clean amorphous Al$_2$O$_3$, Cl atom (bonded to Al of the surface) of reacted TiCl4 (split into Cl3Ti (on Al and O) and Cl (on Al)), coverage 0.90 per nm²
functional: r²SCAN on r²SCAN+rVV10 geometries
remark: one small patch, and a learned potential made the glass; other products may be lower
Bader charge of Cl (ground state): -0.81 e
Bader charge of Cl (with the core hole, counting its charge): -0.01 e
adsorbate's gain of Bader electrons with the core hole (which overstates the charge transfer): 0.12

clean RuAl(110), Cl atom (bonded to Al and 2 Ru of the surface; one of 2 alike) of reacted GaCl3 (split into ClGa (on Ru) and 2 × Cl (on Al and Ru)), coverage 1.00 per nm²
functional: r²SCAN on r²SCAN+rVV10 geometries
remark: other products may be lower
Bader charge of Cl (ground state): -0.63 e
Bader charge of Cl (with the core hole, counting its charge): -0.11 e
adsorbate's gain of Bader electrons with the core hole (which overstates the charge transfer): 0.57

amorphous SiO$_2$ with 4.1 Si-CH$_3$ groups/nm², Cl atom (bonded to Si of the surface) of reacted ZrCl4 (split into Cl3Zr (on O) and Cl (on Si)), coverage 0.69 per nm²
functional: r²SCAN on r²SCAN+rVV10 geometries
remark: one small patch, and a learned potential made the glass; other products may be lower
Bader charge of Cl (ground state): -0.76 e
Bader charge of Cl (with the core hole, counting its charge): 0.02 e
adsorbate's gain of Bader electrons with the core hole (which overstates the charge transfer): 0.17

pristine p(2×2)-reconstructed Si(100) with buckled dimers, Cl atom (bonded to Si of the surface) of reacted TaCl5 (split into Cl4Ta (on Si) and Cl (on Si)), coverage 0.85 per nm²
functional: r²SCAN on r²SCAN+rVV10 geometries
remark: other products may be lower
Bader charge of Cl (ground state): -0.75 e
Bader charge of Cl (with the core hole, counting its charge): -0.04 e
adsorbate's gain of Bader electrons with the core hole (which overstates the charge transfer): 0.18

clean Ru(0001), Cl atom (bonded to Hf, and to 2 Ru of the surface; one of 2 alike) of intact adsorbed HfCp2Cl2, coverage 0.99 per nm²
functional: r²SCAN on r²SCAN+rVV10 geometries
remark: at best metastable, as a reacted form is lower
Bader charge of Cl (ground state): -0.60 e
Bader charge of Cl (with the core hole, counting its charge): -0.10 e
adsorbate's gain of Bader electrons with the core hole (which overstates the charge transfer): 0.60

monoclinic HfO$_2$($\bar{1}$11) hydroxylated to 2.3 bridged and 2.3 terminal OH groups/nm², Cl atom (in Cl3MoO; bonded to Mo, and to Hf of the surface; Cl-Mo 2.47 Å, Cl-surface Hf 2.70 Å; one of 2 alike) of the adsorbed product of the step O-H* + MoOCl4 → O-MoOCl3* + HCl, coverage 0.76 per nm²
functional: r²SCAN on r²SCAN+rVV10 geometries
remark: the product may have lower forms
Bader charge of Cl (ground state): -0.61 e
Bader charge of Cl (with the core hole, counting its charge): 0.03 e
adsorbate's gain of Bader electrons with the core hole (which overstates the charge transfer): 0.22
range of the initial-state Cl 2p3/2 shifts over the like atoms (highest less lowest): 0.21 eV

Mo(110), with half a layer of O in threefold hollows (2×1), Cl atom (bonded to 3 Mo of the surface) of reacted AlCl3 (split into AlCl2 (on O) and Cl (on Mo)), coverage 0.89 per nm²
functional: r²SCAN on r²SCAN+rVV10 geometries
remark: other products may be lower
Bader charge of Cl (ground state): -0.53 e
Bader charge of Cl (with the core hole, counting its charge): -0.03 e
adsorbate's gain of Bader electrons with the core hole (which overstates the charge transfer): 0.51